First-principles data

* diamond (carbon), tin-carbon pair (Sn$_\text{C}$–C$_\text{i}$), most favourable atomic arrangement for each defect charge: HSE06 (remark: depends on the cell's size) relaxation volume (charge state -1, electron reservoir at the VBM) 26.9 Å^3, relaxation volume (charge state -1, electron reservoir at the CBM) 26.0 Å^3, lowest (most negative or least positive) strain derivative of the formation energy among defect orientations, (001) biaxial tension, charge state -1, Fermi level at the valence band maximum -1606 meV/%, max. slope of formation energy vs. (001) biaxial tensile strain across orientational variants of the defect, q = -1, E$_{F}$ = VBM -952 meV/%, lowest slope of formation energy vs. tensile strain among defect orientations, uniaxial stress along [110], charge -1, Fermi level at the valence band maximum -866 meV/%, max. dE_f/dε over orientations (uniaxial stress ∥ [110], tensile ε > 0, q = -1, E$_{F}$ = E$_{VBM}$) -418 meV/%
* (V_O + N) near the interface of amorphous SiO$_{2}$ with overlying orthorhombic Hf$_{0.5}$Zr$_{0.5}$O$_{2}$(100), in orthorhombic Hf$_{0.5}$Zr$_{0.5}$O$_{2}$, 0.3 Å from interface 1: HSE06 (remark: one site in one model; the passivant doesn't stay bonded at the defect; this method missed its lab check) isotropic N-14 hyperfine coupling constant of the atom with the largest spin density, charge state +4 34.6 MHz
* tetragonal perovskite barium metatitanate, strontium substitutional on barium (SrBa): HSE06 (remark: the perfect host is probably unstable at 0 K; a further charge may be stable) only thermodynamically stable charge state 0.00 e
* reaction RuCp2* → Ru(Cp)* + (Cp)* on Ru(10-15) precovered with 8.9 O per nm², slab area 1.69 × 10⁻¹⁴ cm² per cell: optB88-vdW//rev-vdW-DF2 (remark: the same calculation in rev-vdW-DF2 missed its lab check on clean surfaces' barriers; the layer rearranges into a higher form than its reference, and a lower one may exist; an adsorbate's ring lies on the surface, and has nearly left its metal; the layer has a lower arrangement that the search missed; the search may have missed a lower arrangement of the layer) forward barrier E$_{a}$,fwd, referenced to the adsorbed reactant 0.40 eV
* amorphous InGaZnO$_{4}$ bearing OH, in a rearranged configuration, recoil ejection of In from the surface, 1.16 nm² slab at 0 K, In launched at 10.3 eV along the outward normal from 2.19 Å below the top atom, 6 bonds to substrate O, single run: r²SCAN molecular dynamics (remark: may be off, as the trajectory didn't conserve energy well; a learned potential made the glass) emission angle θ with respect to the surface normal as the In(OH)$_{3}$ comes clear 26 degrees, lateral kinetic energy of In(OH)$_{3}$ as it clears the surface 0.08 eV, ro-vibrational KE of In(OH)$_{3}$ upon detachment from the surface 1.39 eV, E$_{k}$(slab) when the In(OH)$_{3}$ gets clear of the surface 1.56 eV, maximum atomic displacement in the slab as the In(OH)$_{3}$ clears the surface 1.43 angstrom
* 4H-SiC in P63mc, interstitial Ta, 4H polytype, charge +3: r²SCAN on-site spring constant k$_{min}$ of tantalum in the most compliant direction 34.2 eV/Å², middle eigenvalue of the on-site force-constant matrix of Ta 38.1 eV/Å², largest eigenvalue of the on-site force-constant matrix of Ta 42.6 eV/Å²
* reaction RhO(MeCp)* → RhO* + (MeCp)* on Rh(100): optB88-vdW//rev-vdW-DF2 (remark: the same calculation in rev-vdW-DF2 missed its lab check; a bond is so stretched that an adsorbate may be little more than its pieces) forward barrier E$_{a}$,fwd, referenced to the adsorbed reactant 0.59 eV
* clean Pd(111), ordered monolayer of the carboxylic acid C7H6O2 (R-COOH → RCOO* + ½ H2, R = phenyl), grafting density 3.81 molecules/nm², 2 per simulation cell: BEEF-vdW on rev-vdW-DF2 geometries (remark: not checked against measurements; r2SCAN+rVV10's magnetism here may be an artefact) reaction energy per molecule relative to the uncoated surface and gas-phase molecules (negative = favorable) -0.26 eV, Φ$_{bare}$ 5.48 eV
* gaseous ScCl3(thf)⁻, doublet, anion of: trichloro(tetrahydrofuran)scandium: ωB97X-D3(BJ) Hirshfeld charge of the scandium atom 0.16 e, minimum Hirshfeld atomic charge q(Cl) -0.42 e, most positive stockholder (Hirshfeld) charge of any Cl atom -0.40 e, Hirshfeld charge on the tetrahydrofuran ligand 0.08 e, Sc Hirshfeld spin population 0.88, Hirshfeld ρ$_{s}$ per Cl atom 0.02
* α-quartz silicon(IV) oxide, aluminum-carbon pair (AlSi–CSi), M$_{tot}$ = 1 μ_B at q = 0, M$_{tot}$ = 0 μ_B at q = -1: HSE06 (remark: one vibration describes it poorly; such values missed their lab check) mean number of phonons emitted (Huang–Rhys factor) on relaxing in charge state 0 from the charge -1 geometry 40, effective vibrational energy ħΩ of the charge 0 state along the 0/-1 configuration coordinate 29 meV, mean number of phonons emitted (Huang–Rhys factor) on relaxing in charge state -1 from the charge 0 geometry 35, effective vibrational energy ħΩ of the charge -1 state along the 0/-1 configuration coordinate 68 meV, 0 K emission peak width (FWHM) for capture of a CBM electron by the 0 charge state 0.54 eV
* amorphous InGaZnO_x (In/Ga/Zn molar ratio 2/3/1), O atom (bonded to 1 In, 1 Ga and 1 Zn; 2.71 Å from the defect) at interstitial H (charge -1; as H on metal; nearest metals In at 1.9 Å, In at 2.0 Å, Ga at 2.7 Å, In at 3.1 Å and Zn at 3.2 Å): HSE06 on r²SCAN geometries (remark: such values missed their lab check; a learned potential made the glass; usually not the lowest form at this charge; includes a lasting rearrangement of the glass) NQCC C_Q for ¹⁷O 5.41 MHz
* clean Cu(111), reaction SiH3(NiPr2) → SiH3* + NiPr2* (dissociative adsorption), slab model with a 0.88 nm² lateral cell: transition-state theory on rev-vdW-DF2//r²SCAN+rVV10 (remark: r2SCAN+rVV10 missed its lab check on barriers) common logarithm of the rate constant in s⁻¹ for the adsorbed reactant to cross the barrier at 100 °C -2.8, common logarithm of the rate constant in s⁻¹ for the adsorbed reactant to cross the barrier at 200 °C 0.5, common logarithm of the rate constant in s⁻¹ for the adsorbed reactant to cross the barrier at 300 °C 2.8, common logarithm of the rate constant in s⁻¹ for the adsorbed reactant to cross the barrier at 400 °C 4.3
* diamond cubic Si in Fd-3m, Sn on Si's site next to interstitial N, net spin 1 μB at charge 0 and 0 μB at charge -1, in a metastable form at charge 0: r²SCAN (remark: such values missed their lab check) emission linewidth at 0 K for hole capture by the -1 charge state 0.13 eV
* rutile tin(IV) oxide, zinc-zinc pair (ZnSn–ZnSn), charge -3, spin 1/2, about Cs symmetry, nucleus: Sn with 6 O at 2.05 to 2.07 Å, 4.81 Å from the atom with the most spin, mean of 2 alike: PBEsol on HSE06 geometries (remark: a mean over unlike nuclei or directions; another electronic state than HSE06's) Voronoi atomic spin population ρ 0.000 electrons
* one sulfur atom on suspended defect-free monolayer 1H-MoS$_{2}$: rev-vdW-DF2 on r²SCAN+rVV10 geometries (remark: r2SCAN+rVV10 missed the one such barrier measured; bonds of the sheet break open; the guest pulls one of the sheet's atoms from its place; changing places with one of the sheet's atoms may be far easier; partly strain, at r2SCAN+rVV10's lattice constant) transition-state energy for permeation relative to the free atom 3.16 eV
* AlBr$_{2}$I* → AlBrI* + Br* on the Al-terminated D0₂₃ ZrAl$_{3}$(110) surface: optB88-vdW//rev-vdW-DF2 (remark: the same calculation in rev-vdW-DF2 missed its lab check) forward barrier E$_{a}$,fwd, referenced to the adsorbed reactant 0.02 eV, energy of the activated complex relative to the reactant in the gas phase -2.41 eV
* Hf$_{0.5}$Zr$_{0.5}$O$_{2}$ in the tetragonal P42/nmc structure with Al replacing 6.25% of the cations and F replacing 3.12% of the anions, stress-free, Hf$_{15}$Zr$_{15}$Al$_{2}$O$_{62}$F$_{2}$ SQS supercell, one configuration: LDA (remark: the same calculation in r2SCAN+rVV10 missed its lab check) relative energy (polar Pca2_1 phase = 0) 13.1 meV per formula unit
* gas-phase reaction CoCl2(NCMe) → CoCl2 + MeCN, NCMe: acetonitrile: ωB97M-V//PBE0-D3(BJ) (remark: this method missed its lab check) Gibbs free energy of reaction at 500 K and 1 bar 19 kJ mol⁻¹, Gibbs free energy of reaction at 700 K and 1 bar -6 kJ mol⁻¹
* the aqueous conversion of [AsO(C6H4O2)]⁻ (trigonal pyramidal, singlet, ligand bound by 2 phenolic O) to [AsO(C6H5O2)(OH)]⁻ (trigonal pyramidal, singlet, ligand bound by 1 phenolic O, protonated at phenolic O), balanced by liquid water; ligand, in any protonation state: catecholate: PBE0-D3(BJ)/SMD//B3LYP-D4 with no outer waters (remark: not checked against measurements) ΔG°(25 °C) 12.7 kJ mol⁻¹
* tetragonal Ta$_{4}$N$_{3}$ in I4/mmm, cadmium hopping between interstitial positions, vacancy-ordered rock-salt structure: PBEsol on r²SCAN geometries (remark: not checked against measurements) in-plane migration barrier, (001) plane 4.13 eV, upper bound on the 3D migration barrier 5.73 eV, formation energy of the highest transition state for Cd migration, referenced to bulk Cd 11.96 eV
* monoclinic hafnium(IV) oxide, tungsten-zirconium pair (WHf–ZrHf), spin-1 center in the 0 charge state, symmetry close to C1: DD-PBE0 on HSE06 geometries N↑ − N↓ summed over all Hf atoms 0.05 electrons, N↑ − N↓ summed over all O atoms 0.43 electrons, N↑ − N↓ summed over all W atoms 1.50 electrons, N↑ − N↓ summed over all Zr atoms 0.01 electrons
* gaseous GaH3(NHMe2), name: (dimethylamine)trihydridogallium: G0W0@ωB97X-D3(BJ)//ωB97X-D3(BJ) (remark: not checked against measurements) vertical ionization energy from occupied level 8 (counted from the HOMO, degenerate levels as one) 17.1 eV, vertical ionization energy from occupied level 9 (counted from the HOMO, degenerate levels as one) 18.1 eV, vertical ionization energy from occupied level 10 (counted from the HOMO, degenerate levels as one) 22.2 eV, vertical ionization energy from occupied level 11 (counted from the HOMO, degenerate levels as one) 24.1 eV, vertical ionization energy from occupied level 12 (counted from the HOMO, degenerate levels as one) 24.7 eV, vertical ionization energy from occupied level 13 (counted from the HOMO, degenerate levels as one) 24.7 eV
* 2H-aluminium nitride, zirconium-hydrogen pair (Zr$_\text{Al}$–H$_\text{i}$), charge -1, spin 1/2, about Cs symmetry, nucleus: Zr with 1 H at 1.85 Å and 5 N at 2.09 to 2.81 Å, part of the defect and with the most spin: PBEsol on HSE06 geometries (remark: hardly checked against measurements for such a metal; the orbital term is left out, and may be large; the isotropic part lacks core polarization) b(⁹¹Zr) (axial hf coupling, A∥ = a + 2b) -13.1 MHz
* tetragonal ordered In$_{0.5}$Al$_{0.5}$P in P$\bar{4}$m2, manganese substitutional on indium (MnIn): HSE06 closest manganese–phosphorus distance, charge state 0 2.43 angstrom, off-center displacement of Mn (charge state 0) 0.01 angstrom, closest manganese–phosphorus distance, charge state -1 2.47 angstrom, off-center displacement of Mn (charge state -1) 0.01 angstrom
* hydrogen-covered Si(001)-(2×1) surface, apart from the reaction site, with one phosphorus atom directly underneath that site, reaction SiH2Cl2(g) → SiH2Cl* + Cl* (dissociative adsorption) at the two atoms of one dimer (bare Si and bare Si), slab model with a 2.36 nm² lateral cell: HSE06-D3(BJ)//r²SCAN+rVV10 (remark: r2SCAN+rVV10 missed its lab check on barriers; a lower path may exist; its electronic state is in doubt) activation energy with respect to the adsorbed reactant 0.25 eV, overall reaction barrier, maximum energy rise from any state to a subsequent state 0.25 eV
* amorphous gallium-zinc oxide (1:2 Ga:Zn), Ga atom (bonded to 4 O; 3.92 Å from the defect) at an O vacancy with one H 3.9 Å away (charge -1; as H on metal; the missing O was bonded to 4 Zn; the metals nearest to the vacant site are Zn at 1.6 Å, Zn at 1.8 Å, Zn at 1.9 Å, Zn at 2.1 Å and Zn at 2.9 Å): r²SCAN (remark: such values missed their lab check; a learned potential made the glass; it may ionize in a larger cell; metals trap two of the electrons, and in HSE06 such forms are almost never as stable as charge +1) ⁷¹Ga quadrupole coupling C_Q (eQV_zz/h) 17.1 MHz, η (EFG) 0.64
* cubic TiRu in Pm$\bar{3}$m, vacancy-assisted gallium migration, replacing titanium, with a titanium-site vacancy as its partner: optB86b-vdW on r²SCAN geometries (remark: not checked against measurements) binding energy of the solute–vacancy pair (positive values mean binding) -0.20 eV
* amorphous In2O3, In atom (bonded to 6 O at 2.11 to 2.28 Å), defect-free, quenched sample 5: r²SCAN with semicore states (remark: such values missed their lab check, which had only other elements; a learned potential made the glass) ¹¹⁵In NQCC (C_Q) -180 MHz
* CH$_{3}$CH(CH$_{3}$)OH* dissociation to CH$_{3}$CH(CH$_{2}$)OH* and H* on the Ir(111) surface with 1.9 preadsorbed EtCp ligands per nm², slab area 1.61 × 10⁻¹⁴ cm² per cell: harmonic transition-state theory on rev-vdW-DF2 (remark: this method missed its lab check on clean surfaces' barriers; any barrier to entering the layer is left out; may be too fast, as any rise to the separated fragments isn't counted) log10 γ (reaction probability per gas-phase collision with the surface, no blocking by the layer, 300 °C) -5.2
* tetragonal ZrSiO$_{4}$ (zirconium(IV) silicate) in I4$_{1}$/amd, hydrogen-hydrogen pair (H$_\text{i}$–H$_\text{i}$), charge +1, spin 1/2, about C1 symmetry, nucleus: Zr with 8 O at 2.16 to 2.49 Å, with the most spin: PBEsol on HSE06 geometries (remark: hardly checked against measurements for such a metal; this charge is never the stable one; much of the isotropic part may be the PAW potential's error; the isotropic part is numerically unsure by about 3 MHz; the orbital term is left out, and may be large; the isotropic part lacks core polarization) ⁹¹Zr Fermi contact term A$_{iso}$ 94.0 MHz
* amorphous indium-gallium oxide (2:1 In:Ga), O atom (bonded to 1 In and 2 Ga; to 2 In and 1 Ga without the defect; 3.95 Å from the defect) at an O vacancy (charge 0; the missing O was bonded to 4 In; nearest metals In at 1.7 Å, In at 1.9 Å, In at 2.3 Å, In at 2.4 Å and Ga at 3.5 Å): r²SCAN (remark: such values missed their lab check; a learned potential made the glass; it may ionize in a larger cell; the sign means little, as η is near 1) NQCC C_Q for ¹⁷O 4.43 MHz, η (EFG) 0.94
* Sn_Ru substitutional defect in amorphous Ru$_{80}$P$_{20}$, mean value over the sites sampled: r²SCAN (remark: a learned potential made the glass) Q$_{B}$(Sn) 0.69 e, QTAIM atomic volume of Sn 14.8 Å^3, local magnetic moment of Sn 0 Bohr magnetons, distance from Sn to its nearest neighbor 2.61 angstrom